Simulation summary

crystal, symmetry, system, method, remark, result
"SiCl4(ads) → SiCl3(ads) + Cl(ads) on Mo3Si(110) (Si termination, O precoverage 8.9 nm⁻²)", -, supercell area of 1.35 nm², RPBE//rev-vdW-DF2, "the layer has a lower arrangement that the search missed; the layer rearranges into a higher form than its reference, and a lower one may exist; the reactant is unbound in this method, so this means little", activation barrier from the adsorbed reactant 1.67 eV
amorphous Ga-Zn oxide (Ga:Zn = 1:1), -, "O atom (bonded to 2 Ga and 1 Zn; 3.35 Å from the defect) at an O vacancy holding one H (charge +1; as H on metal; the missing O was bonded to 2 Ga and 2 Zn; nearest metals Ga at 1.8 Å, Ga at 2.1 Å, Zn at 2.4 Å, Zn at 2.4 Å and Zn at 3.5 Å)", LAK on r²SCAN geometries, such values missed their lab check; a learned potential made the glass, quadrupole coupling C_Q of ¹⁷O 2.18 MHz
ordered Mg0.125Zn0.875Se, F-43m, "C_i defect, ordered alloy", hybrid DFT (HSE06), a lower state may be missing; a charge may not be stable; this method missed its lab check, highest stable charge 3 e; lowest stable charge -2 e
H/Ge(001)-(2×1), -, "reaction SiH2Cl2(g) + H* → SiH2Cl* + HCl(g) (exchange with a surface group; the molecule's Si atom gives one of its own H atoms to the leaving group, and takes the surface's) at a surface Sn atom next to Ge, 2.56 nm² supercell", r²SCAN+rVV10, not checked against measurements, "adsorption energy before reaction (negative if bound) -0.27 eV; reaction energy (from the separated reactants to the separated products) 0.51 eV; reaction energy (from the separated reactants to the adsorbed products, before desorption) 0.24 eV; desorption energy of the gaseous product 0.28 eV"
the reaction AlH(CH3)2* → AlH(CH3)* + CH3* on Al/Rh-terminated RhAl(110) precovered with 11.9 F per nm², -, 1.01 nm² cell, optB88-vdW//rev-vdW-DF2, the same calculation in rev-vdW-DF2 missed its lab check on clean surfaces' barriers; the surface itself rearranges; an adsorbed state may be short-lived; it may split as it lands; the layer has a lower arrangement that the search missed; may include a further rebuilding of the surface, activation barrier from the adsorbed reactant 0.21 eV
La2Si2O7 in non-crystalline form, -, "reaction La-O + NH3 → La-NH2 + H-O of one molecule with one La-O bond, one typical site: 2.43 Å bond, attacked La with 8 O neighbors, leaving O with 1 Si and 2 La neighbors, angles to the bond 108° and 157°", transition-state theory on r²SCAN+rVV10, not checked against measurements; a learned potential made the glass; other bonds change too; may be several orders of magnitude too high; the search is unsure in glasses with a metal; includes a lasting rearrangement of the glass; a higher saddle may lie on the way; no tunnelling or back reaction, "log10 of the rate per bond in s⁻¹ (in equilibrium with the gas at 1 bar, 25 °C) -16.6"
monoclinic HfO2, P21/c, "Y on Hf's site next to a vacancy of O, on the O site with 3 Hf neighbours at a mean 2.08 Å, net spin 0 μB at charge +1 and 1 μB at charge 0, in a metastable form at charge 0", hybrid DFT (HSE06), the host also self-traps holes; such values missed their lab check, emission width at 0 K (hole capture at charge 0) 0.52 eV
amorphous indium gallium zinc oxide with an atomic ratio of In:Ga:Zn = 1:4:1, -, "O atom (bonded to 1 Ga and 2 Zn; 2.65 Å from the defect) at interstitial H (charge -1; as H on metal; nearest metals Zn at 1.7 Å, Zn at 1.7 Å, Ga at 2.6 Å, Ga at 3.1 Å and In at 3.3 Å)", DFT (r2SCAN), "not checked against measurements; a learned potential made the glass; usually not the lowest form at this charge; without the cell's charged background, about 0.2 eV higher per unit of positive charge; with the core hole its sign may differ", initial-state O 1s binding-energy shift (relative to its element's mean in the defect-free film) -0.69 eV; initial-state O 1s binding-energy shift (relative to the same atom without the defect) -0.24 eV